Computed values

Task: estimate the PBE result for a FeCo2Pt(110) slab (Pmmm) (4.2 Å film).
Answer: work function 4.85 eV

Q: What does PBEsol give for a ScTaGaAl(110) slab (Pmm2) (9.4 Å film)?
A: The work function is 4.37 eV.

Q: What does PBEsol give for a ZrCuSiP(100) slab (P4/nmm) (7.1 Å film)?
A: The work function is 4.74 eV.

Q: What does LDA give for a CoNi2Al3(110) slab (P4/mmm) (6.0 Å film)?
A: The work function is 4.86 eV.

Measurements on VO2 (P21/c) find a work function of 4.81 eV.
Task: estimate the r2SCAN result for a tetragonal rutile vanadium dioxide(001) slab (5.7 Å film).
Answer: work function 5.22 eV

Task: estimate the PBEsol result for a PdNiGe2(100) slab (Pmn21) (3.5 Å film).
Answer: work function 4.88 eV

Task: estimate the PBE+D3(BJ) result for an Au3Mg2(0001) slab (P-3m1) (16.8 Å film).
Answer: work function 3.39 eV

Task: estimate the RPBE result for a chromium(II) fluoride(001) slab (P21/c) (11.8 Å film).
Answer: work function 4.22 eV

In experiments on MoC (phase not stated), the work function is 3.8 eV.
Q: What does PBE give for a WC-type molybdenum monocarbide(11-20) slab (4.3 Å film)?
A: The work function is 4.21 eV.

Experimentally, NiSi2 (Fm-3m) has a work function of 5.03 eV.
Task: estimate the LDA result for the (111) surface of NiSi2 (Fm-3m) (9.3 Å film).
Answer: work function 4.59 eV

Q: What does PBE give for a SrLaPd4As4(010) slab (C2/m) (6.5 Å film)?
A: The work function is 3.67 eV.

Task: estimate the WC result for a HfZr(11-20) slab (P-6m2) (9.5 Å film).
Answer: work function 3.22 eV